Calculated properties

Compound, Case, Method, Remark, "E_B(Ru 3d5/2) (E_F = 0, calibrated to one experimental line) [eV]", Ru 3d5/2 CLS relative to the substrate component [eV], ΔBE_initial(Ru 3d5/2) vs. substrate peak [eV], Final-state component of the Ru 3d5/2 CLS (referenced to the substrate line) [eV]
"Ru(0001)-p(2×2)-O (θ = 1/4, hcp sites)", "surface Ru atom (bonded to O and 9 Ru, and to S of the adsorbate; 1.1 Å below the adsorbate-free surface's top heavy atom; one of 2 alike) beside intact adsorbed SF4, 0.99 nm⁻² coverage", r²SCAN ΔSCF on r²SCAN+rVV10 geometries, "its lab check passed, but had no case like this; at best metastable, as a reacted form is lower; a bond of the surface opens", 279.98, -0.01, -0.03, 0.02